- Hg2NbF6 [P-31m], (10-10) surface, 17.3 Å film: r²SCAN surface energy 0.22 J/m2